DFT results

Al3CoCu2 (C2/m, no. 12) / GGA-PBEsol / electronic density of states near the Fermi level (within about 0.4 eV): 0.382 states/eV per atom / maximum zone-centre vibrational frequency of the computational cell: 352.5 cm-1
CaNi2Sn2O7 (I4/mmm) / optPBE-vdW (remark: not the ground state) / electronic density of states near the Fermi level (within about 0.4 eV): 0.113 states/eV per atom / degree of spin polarisation around EF: -15.46 % / max. atomic spin moment ms: 1.523 Bohr magnetons
Mo3S6Te2Ti (P3m1, no. 156) / r2SCAN-L / electronic density of states near the Fermi level (within about 0.4 eV): 0.188 states/eV per atom
Ba2SrZn (Cmm2, no. 35) / BEEF-vdW / electronic density of states near the Fermi level (within about 0.4 eV): 1.245 states/eV per atom
Hf3TeSe (Cmcm) / SCAN+rVV10 / electronic density of states near the Fermi level (within about 0.4 eV): 0.427 states/eV per atom / mixing energy relative to Hf3Te2 and Hf3Se2 in the I4/mmm structure: 10.33 meV per atom
IrPtSi2Zr2 (Pmn2_1, no. 31) / GGA-PBEsol / electronic density of states near the Fermi level (within about 0.4 eV): 0.487 states/eV per atom / VRH shear modulus G: 116.2 GPa / Hill-averaged Young's modulus: 294.5 GPa / VRH Poisson's ratio: 0.267 / polycrystalline P-wave velocity: 5.793 km/s / vt (polycrystal): 3.268 km/s
Au4BiIn4Sb3 (P-43m, no. 215), on the lattice of In4Ni4BiSb3 / r2SCAN-L / electronic density of states near the Fermi level (within about 0.4 eV): 0.452 states/eV per atom
FeLaRhSi2 (F222, no. 22) / optB88-vdW / electronic density of states near the Fermi level (within about 0.4 eV): 0.572 states/eV per atom
V2SiO5 (I41/amd) / GGA-PBEsol / electronic density of states near the Fermi level (within about 0.4 eV): 0.607 states/eV per atom / degree of spin polarisation around EF: 77.85 % / VRH shear modulus G: 86.88 GPa / Hill-averaged Young's modulus: 227.4 GPa / elastic modulus C11: 345.5 GPa / elastic modulus C12: 186.9 GPa
Mo5Ti (P2/m, no. 10) / LDA / electronic density of states near the Fermi level (within about 0.4 eV): 0.540 states/eV per atom
ordered Ge0.25Sn0.625Si0.125 (Cmm2, no. 35) / HSE / electronic density of states near the Fermi level (within about 0.4 eV): 0.058 states/eV per atom / mixing energy relative to GeSi3 and GeSn3 in the Cmme structure: 44.20 meV per atom
Cu9SnRh2 (Immm) / SG4 / electronic density of states near the Fermi level (within about 0.4 eV): 0.528 states/eV per atom / mixing energy relative to Cu3Sn and Cu3Rh in the I4/mmm structure: -18.55 meV per atom
O8Re2W (P-3m1, no. 164) / HSE / electronic density of states near the Fermi level (within about 0.4 eV): 0.287 states/eV per atom
ordered NbS0.75Se1.25 (P3m1, no. 156), +2.4% uniaxial strain along [1-100] / optB86b-vdW / electronic density of states near the Fermi level (within about 0.4 eV): 0.738 states/eV per atom
Al6CoNi3Ti2 (I4mm, no. 107) / r²SCAN / electronic density of states near the Fermi level (within about 0.4 eV): 0.596 states/eV per atom / maximum zone-centre vibrational frequency of the computational cell: 372.7 cm-1 / mixing energy relative to TiNi2Al3 and TiCo2Al3 in the P4/mmm structure: 10.98 meV per atom
OBr2 (I41/amd) / rVV10 / electronic density of states near the Fermi level (within about 0.4 eV): 0.533 states/eV per atom
AlCuO2 (I-42d, no. 122) / GGA-PBEsol / electronic density of states near the Fermi level (within about 0.4 eV): 0.648 states/eV per atom / maximum zone-centre vibrational frequency of the computational cell: 775.5 cm-1
HfPt (P4/nmm) / OFR2 / electronic density of states near the Fermi level (within about 0.4 eV): 0.756 states/eV per atom
AlNTi3 (P4/mbm, no. 127), on the lattice of Ti3GaN / WC / electronic density of states near the Fermi level (within about 0.4 eV): 0.798 states/eV per atom
OSe2VY (C2/m, no. 12) / AM05+U / electronic density of states near the Fermi level (within about 0.4 eV): 0.099 states/eV per atom / degree of spin polarisation around EF: 64.86 % / max. atomic spin moment ms: 1.993 Bohr magnetons
V4Ir6AlIn (I4/mmm) / LDA / electronic density of states near the Fermi level (within about 0.4 eV): 0.850 states/eV per atom
MoPt3Se2Te6 (P3m1, no. 156) / HSE / electronic density of states near the Fermi level (within about 0.4 eV): 0.346 states/eV per atom
HfPd3 (Pm-3m) / optB88-vdW / electronic density of states near the Fermi level (within about 0.4 eV): 0.630 states/eV per atom
HfTiTe4 (I-4m2) / optB88-vdW / electronic density of states near the Fermi level (within about 0.4 eV): 0.642 states/eV per atom